Simulation summary

| Formula | Symmetry | System | Theory | Specific surface energy [J/m^2] |
|---|---|---|---|---|
| Li14Pt3Au2B10C10 | R-3m | (0001) surface | r²SCAN+D4 | 0.17 |
| Al<sub>2</sub>TeSe<sub>2</sub> | Cc | (010) surface plane | r²SCAN+rVV10 | 0.45 |
| K<sub>3</sub>La<sub>2</sub>Cd<sub>4</sub>As<sub>3</sub>Se<sub>4</sub> | P-3m1 | (01-14) surface plane | r²SCAN | 0.36 |
| Cs<sub>4</sub>MgCd<sub>5</sub>Te<sub>2</sub>S<sub>6</sub> | P2<sub>1</sub> | (001) surface plane | r²SCAN+rVV10 | 0.31 |
| L12 lanthanum tristannide | - | (221) surface plane | r²SCAN | 0.59 |
| Si<sub>2</sub>O<sub>3</sub>Te | P2<sub>1</sub> | (100) surface plane | r²SCAN+rVV10 | 1.12 |
| rhombohedral germanium telluride | - | (01-15) surface plane | r²SCAN | 0.22 |
| Pt3Au | P-3m1 | (0001) surface | r²SCAN | 1.07 |
| Ni<sub>2</sub>CuSi | Fm-3m | (111) surface plane, NSP calculation | r²SCAN | 2.03 |
| (001)-oriented DyIn3O6 surface | I2_12_12_1, no. 24 | - | r²SCAN | 2.08 |
| Cd<sub>4</sub>Ta<sub>2</sub>O<sub>9</sub> | P2<sub>1</sub>/c | (10-2) surface plane | r²SCAN | 1.16 |
| Mg<sub>3</sub>Cu<sub>2</sub> | P4<sub>1</sub>32 | (221) surface plane | r²SCAN | 1.04 |